Compound, Case, Theory, Remark, Polarization switching barrier [meV per formula unit], Energy difference between the reversed and initial states at fixed dopant positions [meV per formula unit], Switched charge density along c divided by two (Ps) [μC/cm²]
polar orthorhombic (Pca21) HfO2 with Ti on 12.5% of the cation sites, "Hf28Ti4O64 SQS (one configuration), (001) film strained biaxially by 0%, collective polarization reversal, anions crossing the cation planes, Pbcm-mediated", PBEsol, not checked against measurements, 138.4, -0.1, 69.2